Relaxed structures from a DFT study of O on Si's site at the quadruple Shockley stacking fault (4,4) on (0001) in SiC (P63mc); 4H polytype

They can include metastable forms, forms that only their symmetry keeps from distorting, and reference structures, such as a clean host or a free molecule. Many lattices were held, and may come from another functional. Learned potentials proposed many of the starting structures, and made any amorphous part.

A periodic cell with the fault and a point defect at one site (144 C, 1 O and 143 Si atoms), relaxed in r2SCAN:
288
Lattice="9.2277 -5.3276 0 0 10.6552 0 0 0 30.1986" pbc="T T T"
Si 7.691 -2.678 0.004
Si 3.077 -0.014 0.005
Si 6.154 -0.014 0.004
Si 1.538 2.65 0.004
Si 4.614 2.65 0.005
Si 7.69 2.651 0.005
Si 0.001 5.314 0.004
Si 3.076 5.313 0.004
Si 6.152 5.314 0.005
Si 1.539 7.978 0.005
Si 4.615 7.977 0.005
Si 0.001 10.642 0.005
C 7.691 -2.672 1.897
C 3.077 -0.008 1.898
C 6.153 -0.008 1.897
C 1.538 2.656 1.897
C 4.614 2.655 1.898
C 7.69 2.656 1.898
C 0.001 5.319 1.897
C 3.076 5.319 1.897
C 6.152 5.319 1.898
C 1.539 7.984 1.898
C 4.615 7.983 1.898
C 0.001 10.647 1.898
Si 4.615 -0.895 2.523
Si 7.691 -0.895 2.523
Si 0.001 1.768 2.524
Si 3.076 1.768 2.524
Si 6.153 1.768 2.523
Si 1.538 4.432 2.523
Si 4.614 4.432 2.523
Si 7.69 4.432 2.524
Si 0.001 7.096 2.523
Si 3.076 7.096 2.523
Si 6.153 7.096 2.524
Si 1.539 9.76 2.524
C 4.614 -0.89 4.41
C 7.69 -0.89 4.41
C 0 1.774 4.41
C 3.076 1.774 4.41
C 6.152 1.774 4.41
C 1.538 4.437 4.41
C 4.614 4.438 4.41
C 7.69 4.437 4.41
C 0 7.101 4.41
C 3.076 7.101 4.41
C 6.152 7.101 4.41
C 1.538 9.765 4.41
Si 3.077 -1.777 5.043
Si 6.152 -1.777 5.043
Si 1.538 0.887 5.043
Si 4.614 0.887 5.043
Si 7.69 0.887 5.043
Si 0 3.55 5.043
Si 3.076 3.55 5.043
Si 6.152 3.55 5.043
Si 1.538 6.214 5.043
Si 4.614 6.214 5.043
Si 7.69 6.214 5.043
Si 0 8.878 5.043
C 7.69 -4.436 6.936
C 3.076 -1.772 6.936
C 6.152 -1.772 6.936
C 1.538 0.892 6.936
C 4.614 0.892 6.936
C 7.69 0.892 6.936
C 0 3.555 6.936
C 3.076 3.556 6.936
C 6.152 3.556 6.936
C 1.538 6.22 6.936
C 4.614 6.219 6.936
C 0 8.883 6.936
Si 6.152 -3.547 7.562
Si 1.538 -0.883 7.562
Si 4.615 -0.883 7.562
Si 7.69 -0.883 7.562
Si 0 1.78 7.562
Si 3.076 1.781 7.562
Si 6.152 1.781 7.562
Si 1.538 4.444 7.562
Si 4.614 4.445 7.562
Si 7.69 4.444 7.562
Si 0 7.108 7.562
Si 3.076 7.108 7.562
C 6.152 -3.542 9.449
C 1.538 -0.878 9.449
C 4.615 -0.877 9.449
C 7.69 -0.878 9.449
C 0 1.786 9.449
C 3.076 1.786 9.449
C 6.152 1.787 9.449
C 1.538 4.45 9.449
C 7.69 4.45 9.449
C 4.613 4.45 9.449
C 0 7.114 9.45
C 3.076 7.114 9.449
Si 4.614 -2.652 10.077
Si 7.69 -2.653 10.077
Si 0 0.01 10.077
Si 3.076 0.011 10.077
Si 6.153 0.012 10.077
Si 1.538 2.674 10.077
Si 4.614 2.675 10.077
Si 7.69 2.675 10.078
Si 0 5.339 10.078
Si 3.074 5.339 10.077
Si 6.151 5.338 10.077
Si 1.538 8.003 10.078
C 4.614 -2.647 11.965
C 7.69 -2.649 11.964
C 0 0.015 11.965
C 3.077 0.015 11.964
C 6.155 0.017 11.965
C 1.538 2.679 11.964
C 4.614 2.68 11.965
C 7.691 2.68 11.967
C 0 5.344 11.966
C 3.073 5.345 11.965
C 6.151 5.343 11.964
C 1.537 8.007 11.967
Si 7.689 -4.425 12.591
Si 3.075 -1.759 12.593
Si 6.153 -1.758 12.59
Si 1.539 0.903 12.591
Si 4.616 0.904 12.59
Si 7.693 0.906 12.597
Si 0 3.568 12.591
Si 3.075 3.569 12.59
Si 6.153 3.568 12.593
Si 1.535 6.234 12.597
Si 4.612 6.232 12.59
Si 0 8.896 12.594
C 7.689 -4.421 14.477
C 3.074 -1.755 14.482
C 6.153 -1.752 14.475
C 1.539 0.907 14.477
C 4.617 0.907 14.475
C 7.695 0.913 14.489
C 0 3.573 14.476
C 3.076 3.575 14.475
C 6.154 3.572 14.482
C 1.533 6.24 14.489
C 4.611 6.235 14.475
C 0 8.903 14.483
Si 6.149 -3.529 15.101
Si 1.536 -0.867 15.117
Si 4.613 -0.867 15.11
Si 7.691 -0.866 15.111
Si 0 1.798 15.105
Si 3.08 1.799 15.101
Si 6.153 1.796 15.113
Si 1.537 4.462 15.111
Si 4.615 4.46 15.109
Si 7.693 4.46 15.117
Si 0 7.138 15.134
Si 3.076 7.124 15.113
C 6.143 -3.523 16.986
C 1.538 -0.862 17.014
C 4.611 -0.866 17.002
C 7.692 -0.862 17.003
C 0 1.799 16.991
C 3.085 1.805 16.986
C 6.154 1.796 17.005
C 1.537 4.465 17.003
C 4.618 4.461 17.002
C 7.69 4.465 17.014
C 3.075 7.124 17.004
C 0 7.157 17.05
Si 7.693 -4.413 17.616
Si 3.076 -1.758 17.633
Si 6.151 -1.754 17.624
Si 1.535 0.914 17.616
Si 4.613 0.908 17.627
Si 7.69 0.913 17.636
Si 0 3.571 17.624
Si 3.078 3.574 17.624
Si 6.152 3.57 17.633
Si 1.539 6.241 17.636
Si 4.616 6.236 17.627
Si 0.001 8.957 17.692
C 7.523 -4.334 19.439
C 1.706 0.994 19.439
C 3.079 -1.771 19.52
C 6.148 -1.753 19.509
C 4.626 0.897 19.513
C 7.695 0.902 19.52
C 0.001 3.569 19.51
C 3.081 3.575 19.509
C 6.15 3.556 19.52
C 1.535 6.23 19.52
C 4.603 6.225 19.513
C 0 8.907 19.654
Si 4.621 -2.66 20.139
Si 7.696 -2.652 20.131
Si 3.081 0 20.14
Si 6.154 0.009 20.141
Si 1.533 2.676 20.131
Si 4.608 2.667 20.139
Si 0.001 5.335 20.141
Si 3.075 5.337 20.141
Si 6.148 5.328 20.14
Si 7.665 2.661 20.175
Si 1.564 7.989 20.175
O 0 10.338 20.369
C 7.691 -2.688 22.012
C 3.079 -0.022 22.025
C 6.152 -0.024 22.028
C 1.537 2.64 22.012
C 4.61 2.642 22.027
C 7.673 2.623 22.047
C 0.001 5.308 22.027
C 3.077 5.303 22.028
C 6.15 5.306 22.025
C 1.556 7.95 22.046
C 4.619 7.97 22.027
C 0 10.519 21.962
Si 7.693 -0.913 22.648
Si 0.001 1.721 22.569
Si 3.073 1.753 22.647
Si 1.536 4.414 22.648
Si 7.665 4.389 22.647
Si 6.156 7.081 22.647
Si 1.564 9.716 22.646
Si 4.616 -0.912 22.652
Si 6.139 1.743 22.662
Si 4.613 4.416 22.652
Si 0.001 7.076 22.659
Si 3.09 7.071 22.662
C 4.614 -0.912 24.539
C 7.691 -0.916 24.533
C 0.001 1.722 24.487
C 6.148 1.748 24.545
C 3.075 1.752 24.534
C 1.538 4.412 24.533
C 4.615 4.415 24.539
C 7.691 4.413 24.532
C 0.001 7.078 24.542
C 3.081 7.075 24.545
C 6.154 7.08 24.534
C 1.538 9.74 24.532
Si 0.001 3.513 25.145
Si 6.152 -1.801 25.167
Si 1.538 0.86 25.156
Si 4.611 0.863 25.172
Si 7.69 0.861 25.17
Si 3.077 3.527 25.167
Si 6.15 3.525 25.17
Si 1.539 6.188 25.17
Si 4.618 6.191 25.172
Si 7.691 6.188 25.156
Si 0.001 8.854 25.167
Si 3.079 8.853 25.17
C 0.001 3.523 27.045
C 6.152 -1.796 27.059
C 1.537 0.868 27.052
C 4.613 0.868 27.063
C 7.691 0.866 27.061
C 3.077 3.532 27.059
C 6.153 3.532 27.061
C 1.538 6.194 27.061
C 4.616 6.195 27.063
C 7.692 6.195 27.052
C 0.001 8.859 27.059
C 3.076 8.859 27.061
Si 4.614 -0.907 27.686
Si 7.692 -0.911 27.68
Si 0.001 1.754 27.681
Si 3.075 1.756 27.684
Si 6.152 1.755 27.686
Si 1.537 4.417 27.68
Si 4.615 4.42 27.686
Si 7.691 4.421 27.684
Si 0.001 7.084 27.685
Si 3.077 7.083 27.686
Si 6.154 7.084 27.684
Si 1.538 9.749 27.684
C 4.615 -0.903 29.572
C 7.692 -0.904 29.568
C 0.001 1.761 29.569
C 3.075 1.761 29.57
C 6.153 1.761 29.572
C 1.537 4.424 29.568
C 4.614 4.425 29.572
C 7.69 4.426 29.57
C 0.001 7.089 29.571
C 3.076 7.089 29.572
C 6.154 7.089 29.57
C 1.539 9.753 29.57

A periodic cell with the fault and a point defect at one site (144 C, 1 O and 143 Si atoms), relaxed in r2SCAN:
288
Lattice="9.2277 -5.3276 0 0 10.6552 0 0 0 30.1986" pbc="T T T"
Si 4.613 -2.664 0.009
Si 7.689 -2.664 0.009
Si 0 0 0.009
Si 3.075 0 0.009
Si 6.151 0 0.01
Si 1.538 2.664 0.009
Si 4.613 2.663 0.009
Si 7.689 2.663 0.009
Si 0 5.328 0.009
Si 3.075 5.328 0.01
Si 6.151 5.327 0.009
Si 1.537 7.991 0.009
C 4.613 -2.664 1.901
C 7.689 -2.664 1.901
C 0 0 1.901
C 3.076 0 1.901
C 6.151 0 1.902
C 1.538 2.664 1.901
C 4.614 2.664 1.901
C 7.689 2.663 1.901
C 0 5.327 1.901
C 3.076 5.327 1.902
C 6.151 5.327 1.901
C 1.538 7.991 1.901
Si 6.151 -3.552 2.525
Si 1.538 -0.888 2.525
Si 4.613 -0.888 2.525
Si 7.69 -0.888 2.525
Si 0 1.776 2.525
Si 3.076 1.776 2.525
Si 6.152 1.776 2.525
Si 1.538 4.439 2.525
Si 4.614 4.439 2.525
Si 7.689 4.439 2.525
Si 0 7.103 2.525
Si 3.076 7.103 2.525
C 6.152 -3.552 4.411
C 1.538 -0.888 4.411
C 4.614 -0.888 4.412
C 7.69 -0.888 4.412
C 0 1.776 4.411
C 3.076 1.775 4.411
C 6.152 1.775 4.412
C 1.538 4.439 4.412
C 4.614 4.439 4.412
C 7.69 4.439 4.411
C 0 7.103 4.411
C 3.076 7.103 4.412
Si 7.69 -4.44 5.042
Si 3.076 -1.776 5.042
Si 6.152 -1.776 5.042
Si 1.538 0.888 5.042
Si 4.614 0.888 5.042
Si 7.69 0.888 5.042
Si 0 3.551 5.042
Si 3.076 3.551 5.042
Si 6.152 3.551 5.042
Si 1.538 6.215 5.042
Si 4.614 6.215 5.042
Si 0 8.879 5.042
C 7.691 -4.44 6.934
C 3.077 -1.777 6.935
C 6.153 -1.777 6.935
C 1.539 0.887 6.934
C 4.615 0.887 6.935
C 7.69 0.887 6.935
C 0.001 3.551 6.935
C 3.076 3.551 6.935
C 6.153 3.551 6.934
C 1.539 6.215 6.935
C 4.615 6.215 6.935
C 0.001 8.879 6.934
Si 6.153 -3.553 7.558
Si 1.539 -0.889 7.558
Si 4.615 -0.889 7.559
Si 7.691 -0.889 7.559
Si 0.001 1.775 7.558
Si 3.077 1.775 7.559
Si 6.152 1.775 7.559
Si 1.539 4.439 7.559
Si 4.615 4.439 7.559
Si 7.691 4.439 7.558
Si 0.001 7.103 7.559
Si 3.077 7.103 7.559
C 6.154 -3.553 9.445
C 1.54 -0.889 9.445
C 4.616 -0.889 9.445
C 7.691 -0.889 9.446
C 0.001 1.775 9.445
C 3.077 1.775 9.445
C 6.153 1.775 9.445
C 1.539 4.439 9.445
C 4.615 4.439 9.445
C 7.691 4.438 9.445
C 0.001 7.103 9.445
C 3.077 7.102 9.445
Si 4.616 -2.665 10.071
Si 7.691 -2.665 10.071
Si 0.001 -0.001 10.07
Si 3.078 -0.001 10.071
Si 6.153 -0.001 10.072
Si 1.539 2.664 10.071
Si 4.615 2.663 10.072
Si 7.69 2.663 10.071
Si 0.001 5.327 10.072
Si 3.077 5.326 10.072
Si 6.153 5.326 10.071
Si 1.539 7.99 10.071
C 4.618 -2.666 11.957
C 7.692 -2.665 11.958
C 0.001 -0.001 11.957
C 3.078 -0.001 11.958
C 6.153 -0.001 11.959
C 1.539 2.664 11.958
C 4.615 2.663 11.96
C 7.69 2.662 11.958
C 0.001 5.327 11.96
C 3.077 5.326 11.959
C 6.153 5.326 11.958
C 1.54 7.99 11.958
Si 7.691 -4.441 12.583
Si 3.08 -1.779 12.58
Si 6.155 -1.776 12.584
Si 1.54 0.888 12.581
Si 4.616 0.887 12.585
Si 7.691 0.887 12.586
Si 0.001 3.551 12.585
Si 3.077 3.551 12.586
Si 6.153 3.551 12.585
Si 1.539 6.214 12.585
Si 4.615 6.213 12.584
Si 0.001 8.878 12.581
C 7.689 -4.44 14.469
C 3.083 -1.78 14.464
C 6.155 -1.775 14.47
C 1.539 0.887 14.466
C 4.616 0.887 14.472
C 7.691 0.888 14.474
C 0.001 3.551 14.473
C 3.077 3.55 14.474
C 6.153 3.551 14.473
C 1.539 6.214 14.472
C 4.614 6.212 14.47
C 0.001 8.878 14.465
Si 6.149 -3.551 15.098
Si 1.545 -0.893 15.082
Si 4.618 -0.889 15.101
Si 7.692 -0.888 15.107
Si 0 1.774 15.099
Si 3.077 1.773 15.101
Si 6.154 1.776 15.106
Si 1.539 4.438 15.106
Si 4.615 4.437 15.106
Si 7.691 4.44 15.099
Si 0.002 7.104 15.101
Si 3.079 7.1 15.101
C 6.144 -3.548 16.985
C 1.555 -0.898 16.963
C 4.62 -0.888 16.994
C 7.694 -0.884 17.002
C 0.001 1.771 16.992
C 3.073 1.768 16.997
C 6.154 1.777 17
C 1.538 4.437 16.999
C 4.613 4.433 17.002
C 7.694 4.441 16.992
C 0.005 7.109 16.997
C 3.078 7.098 16.994
Si 7.69 -4.44 17.616
Si 3.087 -1.783 17.615
Si 6.157 -1.775 17.625
Si 1.532 0.862 17.586
Si 4.615 0.886 17.622
Si 7.696 0.897 17.625
Si 0.001 3.546 17.625
Si 3.071 3.541 17.625
Si 6.157 3.553 17.625
Si 1.54 6.215 17.622
Si 4.615 6.211 17.625
Si 0.019 8.896 17.586
C 7.523 -4.344 19.446
C 3.107 -1.794 19.504
C 6.157 -1.754 19.513
C 9.224 -1.783 19.512
C 1.519 0.756 19.472
C 4.61 0.889 19.509
C 7.717 0.935 19.513
C 3.048 3.504 19.513
C 6.156 3.558 19.512
C 1.535 6.218 19.509
C 4.597 6.2 19.513
C 0.104 8.961 19.472
O 0.269 10.498 19.911
Si 4.632 -2.675 20.14
Si 3.095 -0.039 20.144
Si 6.164 0.025 20.142
Si 1.487 2.595 20.148
Si 4.613 2.658 20.142
Si 7.723 2.742 20.148
Si 0.004 5.331 20.142
Si 3.06 5.304 20.142
Si 1.58 7.994 20.144
Si 7.693 -2.659 20.153
Si 6.148 5.322 20.153
C 4.62 -2.667 22.026
C 7.688 -2.656 22.035
C 3.08 -0.008 22.024
C 6.156 0.007 22.027
C 1.53 2.65 22.027
C 4.612 2.662 22.026
C 7.698 2.677 22.027
C 0 5.329 22.026
C 3.071 5.32 22.027
C 6.144 5.325 22.035
C 1.547 7.991 22.024
C 9.225 -5.326 22.24
Si 6.154 -3.554 22.658
Si 9.219 -3.548 22.661
Si 1.543 -0.891 22.658
Si 4.62 -0.891 22.653
Si 7.69 -0.884 22.657
Si 3.074 1.768 22.652
Si 6.155 1.782 22.651
Si 1.534 4.433 22.651
Si 4.61 4.437 22.657
Si 7.681 4.445 22.661
Si 0.005 7.108 22.652
Si 3.081 7.099 22.653
C 6.152 -3.553 24.544
C 4.617 -0.889 24.54
C 7.69 -0.884 24.543
C 3.075 1.773 24.538
C 6.152 1.778 24.539
C 1.536 4.438 24.539
C 4.61 4.437 24.543
C 0.002 7.106 24.538
C 3.078 7.101 24.54
C 9.225 -3.542 24.56
C 1.548 -0.894 24.555
C 7.68 4.437 24.56
Si 7.69 -4.44 25.179
Si 3.082 -1.78 25.178
Si 6.154 -1.776 25.174
Si 9.226 -1.77 25.18
Si 1.536 0.886 25.174
Si 4.614 0.887 25.17
Si 7.69 0.891 25.172
Si 3.073 3.549 25.172
Si 6.146 3.549 25.18
Si 1.539 6.215 25.17
Si 4.615 6.213 25.174
Si 0 8.881 25.174
C 7.689 -4.439 27.07
C 3.079 -1.778 27.069
C 6.153 -1.776 27.066
C 1.538 0.888 27.067
C 4.614 0.887 27.064
C 7.689 0.89 27.065
C 6.148 3.55 27.071
C -0.001 3.555 27.071
C 3.074 3.551 27.065
C 1.538 6.216 27.064
C 4.614 6.214 27.066
C 0 8.879 27.067
Si 6.151 -3.552 27.691
Si 1.539 -0.889 27.69
Si 4.615 -0.888 27.691
Si 7.689 -0.886 27.691
Si 0 1.777 27.691
Si 3.075 1.775 27.69
Si 6.15 1.775 27.691
Si 1.538 4.441 27.691
Si 4.612 4.439 27.691
Si 7.689 4.439 27.691
Si 0 7.104 27.69
Si 3.076 7.102 27.691
C 6.151 -3.552 29.577
C 1.538 -0.888 29.576
C 4.614 -0.888 29.577
C 7.689 -0.888 29.577
C 0 1.776 29.577
C 3.076 1.776 29.576
C 6.151 1.775 29.577
C 1.538 4.44 29.577
C 4.613 4.44 29.577
C 7.689 4.439 29.577
C 0 7.103 29.576
C 3.075 7.103 29.577

A periodic cell with the fault and a point defect at one site (144 C, 1 O and 143 Si atoms), relaxed in r2SCAN:
288
Lattice="9.2277 -5.3276 0 0 10.6552 0 0 0 30.1986" pbc="T T T"
Si 4.613 -2.664 0.006
Si 7.691 -2.672 0.011
Si 0.001 0.006 0.007
Si 6.163 -0.007 0.004
Si 1.523 2.672 0.006
Si 7.689 2.664 0.006
Si 0.008 5.33 0.011
Si 3.071 5.323 0.007
Si 6.145 5.316 0.01
Si 1.545 8.003 0.01
C 1.362 2.765 1.836
C 9.222 -5.319 1.902
C 4.603 -2.655 1.9
C 7.664 -2.681 1.905
C 6.181 -0.017 1.899
C 3.176 0.105 1.885
C 4.573 2.524 1.885
C 7.677 2.668 1.9
C 3.066 5.327 1.901
C 6.114 5.281 1.904
C 0.002 5.358 1.905
C 1.56 8.047 1.904
O 3.351 1.617 2.368
Si 9.221 -3.551 2.536
Si 4.653 -0.882 2.535
Si 7.707 -0.899 2.527
Si 1.563 -0.804 2.536
Si 6.166 1.738 2.536
Si 1.533 4.445 2.536
Si 4.553 4.375 2.536
Si 7.681 4.437 2.53
Si 0.005 7.135 2.528
Si 3.073 7.112 2.529
Si 6.127 7.083 2.528
C 9.216 -3.551 4.421
C 1.543 -0.874 4.415
C 4.62 -0.887 4.415
C 7.693 -0.89 4.415
C 6.154 1.77 4.415
C 1.532 4.449 4.421
C 4.603 4.428 4.415
C 7.684 4.44 4.415
C 0 7.114 4.413
C 3.073 7.107 4.415
C 6.143 7.097 4.413
C 3.075 1.776 4.629
Si 3.078 -1.771 5.046
Si 6.154 -1.78 5.047
Si 7.694 0.887 5.047
Si 6.148 3.546 5.046
Si 1.534 6.222 5.049
Si 4.607 6.211 5.044
Si 7.682 6.215 5.049
Si 0 8.887 5.044
Si 1.52 0.891 5.053
Si 4.624 0.881 5.058
Si 0 3.551 5.051
Si 3.064 3.564 5.053
C 3.075 -1.773 6.939
C 6.152 -1.778 6.939
C 9.226 -1.775 6.944
C 7.691 0.888 6.939
C 6.149 3.55 6.94
C 9.227 3.554 6.937
C 1.536 6.22 6.941
C 4.611 6.214 6.937
C 7.685 6.215 6.941
C 1.526 0.886 6.956
C 4.623 0.882 6.956
C 3.071 3.562 6.955
Si 9.221 -3.551 7.571
Si 4.615 -0.891 7.57
Si 7.689 -0.888 7.566
Si 3.074 1.776 7.56
Si 6.154 1.775 7.57
Si 1.534 4.444 7.571
Si 4.612 4.441 7.569
Si 7.688 4.44 7.565
Si -0.001 7.106 7.565
Si 3.074 7.104 7.565
Si 6.149 7.102 7.565
Si 1.535 9.767 7.569
C 9.224 -3.55 9.457
C 4.613 -0.89 9.456
C 7.687 -0.887 9.453
C 3.075 1.776 9.451
C 6.153 1.777 9.456
C 9.226 1.778 9.452
C 1.535 4.442 9.457
C 4.614 4.441 9.455
C 7.689 4.44 9.452
C 3.075 7.104 9.452
C 6.15 7.104 9.452
C 1.537 9.766 9.455
Si 9.226 -5.327 10.08
Si 7.687 -2.663 10.081
Si 3.075 0.001 10.079
Si 6.15 0.001 10.081
Si 9.225 0.002 10.081
Si 1.537 2.664 10.08
Si 4.612 2.664 10.079
Si 7.689 2.665 10.081
Si 3.075 5.328 10.08
Si 6.151 5.328 10.08
Si 1.537 7.991 10.08
Si 4.612 7.991 10.081
C 9.226 -5.327 11.968
C 4.613 -2.664 11.968
C 7.688 -2.663 11.968
C 3.075 0 11.967
C 6.151 0.001 11.968
C 9.226 0.001 11.968
C 1.537 2.664 11.967
C 4.613 2.664 11.967
C 7.689 2.665 11.968
C 3.075 5.328 11.967
C 6.151 5.329 11.967
C 1.537 7.992 11.967
Si 7.689 -4.439 12.593
Si 3.075 -1.775 12.593
Si 6.15 -1.775 12.594
Si 9.227 -1.775 12.592
Si 1.537 0.888 12.593
Si 4.612 0.889 12.593
Si 7.688 0.889 12.594
Si 3.075 3.552 12.593
Si 6.151 3.552 12.593
Si 1.537 6.216 12.593
Si 4.613 6.216 12.593
Si -0.001 8.88 12.593
C 7.689 -4.439 14.48
C 3.075 -1.775 14.479
C 6.151 -1.775 14.48
C 1.537 0.889 14.479
C 4.613 0.889 14.479
C 7.689 0.889 14.48
C -0.001 3.553 14.479
C 3.075 3.553 14.479
C 6.151 3.553 14.479
C 1.537 6.216 14.48
C 4.613 6.216 14.479
C -0.001 8.88 14.48
Si 6.151 -3.551 15.11
Si 1.537 -0.887 15.11
Si 4.613 -0.887 15.11
Si 7.689 -0.887 15.11
Si -0.001 1.777 15.11
Si 3.075 1.777 15.11
Si 6.151 1.777 15.11
Si 1.537 4.44 15.11
Si 4.613 4.44 15.11
Si 7.689 4.44 15.11
Si -0.001 7.104 15.11
Si 3.075 7.104 15.11
C 6.152 -3.551 17.002
C 1.538 -0.888 17.002
C 4.613 -0.887 17.002
C 7.689 -0.888 17.002
C 0 1.776 17.002
C 3.075 1.776 17.002
C 6.152 1.776 17.002
C 1.538 4.44 17.002
C 4.614 4.44 17.002
C 7.689 4.44 17.002
C 0 7.104 17.002
C 3.076 7.104 17.002
Si 7.69 -4.439 17.627
Si 3.076 -1.775 17.627
Si 6.151 -1.775 17.627
Si 1.538 0.888 17.626
Si 4.614 0.889 17.626
Si 7.689 0.888 17.627
Si 0 3.552 17.627
Si 3.076 3.552 17.626
Si 6.152 3.552 17.627
Si 1.538 6.216 17.627
Si 4.614 6.216 17.626
Si 0 8.88 17.627
C 7.69 -4.44 19.513
C 3.076 -1.776 19.513
C 6.152 -1.776 19.513
C 1.538 0.888 19.513
C 4.614 0.888 19.513
C 7.69 0.888 19.513
C 0 3.552 19.513
C 3.076 3.552 19.513
C 6.152 3.552 19.513
C 1.538 6.215 19.513
C 4.614 6.216 19.513
C 0 8.879 19.513
Si 4.614 -2.664 20.139
Si 7.69 -2.664 20.139
Si 0 0 20.139
Si 3.076 0 20.139
Si 6.152 0 20.139
Si 1.538 2.664 20.139
Si 4.614 2.664 20.139
Si 7.69 2.664 20.139
Si 0 5.328 20.139
Si 3.076 5.328 20.139
Si 6.152 5.328 20.139
Si 1.538 7.991 20.14
C 4.614 -2.664 22.026
C 7.69 -2.664 22.026
C 0 -0.001 22.026
C 3.076 -0.001 22.026
C 6.152 -0.001 22.026
C 1.538 2.664 22.026
C 4.615 2.663 22.026
C 7.69 2.663 22.026
C 0 5.327 22.026
C 3.077 5.327 22.026
C 6.153 5.327 22.026
C 1.538 7.99 22.026
Si 6.152 -3.552 22.652
Si 1.538 -0.889 22.652
Si 4.614 -0.889 22.652
Si 7.69 -0.888 22.652
Si 0 1.775 22.651
Si 3.076 1.775 22.651
Si 6.153 1.775 22.652
Si 1.538 4.44 22.651
Si 4.615 4.44 22.652
Si 7.691 4.439 22.652
Si 0 7.103 22.653
Si 3.077 7.103 22.652
C 4.615 -0.889 24.539
C 7.69 -0.889 24.538
C 0 1.775 24.537
C 3.076 1.775 24.537
C 6.153 1.775 24.539
C 1.538 4.44 24.537
C 4.616 4.439 24.538
C 7.691 4.438 24.539
C 0 7.104 24.539
C 3.077 7.103 24.539
C 6.152 7.102 24.539
C 1.539 9.765 24.538
Si 3.077 -1.777 25.17
Si 6.154 -1.778 25.17
Si 1.538 0.886 25.166
Si 4.615 0.887 25.168
Si 7.692 0.886 25.17
Si 0.001 3.551 25.168
Si 3.077 3.552 25.166
Si 6.153 3.551 25.17
Si 1.539 6.216 25.169
Si 4.614 6.214 25.171
Si 7.689 6.214 25.169
Si 0.001 8.879 25.172
C 3.078 -1.776 27.064
C 6.155 -1.779 27.063
C 1.537 0.887 27.056
C 4.614 0.887 27.06
C 7.694 0.886 27.063
C 0.002 3.55 27.059
C 6.153 3.549 27.064
C 3.076 3.553 27.056
C 1.539 6.218 27.06
C 4.614 6.211 27.066
C 7.687 6.213 27.06
C 0.003 8.88 27.066
Si 9.225 -3.555 27.682
Si 1.542 -0.885 27.688
Si 4.619 -0.89 27.683
Si 7.695 -0.891 27.688
Si 3.072 1.778 27.672
Si 6.155 1.772 27.683
Si 1.539 4.442 27.681
Si 4.613 4.434 27.688
Si 7.69 4.439 27.689
Si 0.003 7.104 27.69
Si 3.076 7.102 27.689
Si 6.152 7.1 27.69
C 9.222 -3.557 29.56
C 1.547 -0.879 29.581
C 4.622 -0.888 29.568
C 7.698 -0.893 29.576
C 3.063 1.783 29.558
C 6.156 1.768 29.567
C 1.54 4.446 29.56
C 4.61 4.426 29.58
C 7.69 4.439 29.576
C 0.004 7.109 29.579
C 3.076 7.103 29.576
C 6.149 7.097 29.579
Si 3.093 0.023 30.181
Si 4.602 2.636 30.181
